Simulation summary

1. Al2Si2O7 [#62]: DD-RSH-CAM offset of the lowest direct gap above the band gap calculated with DD-RSH-CAM 0.00 eV
2. CdAu2O4 [#88]: r²SCAN computed bandgap 1.74 eV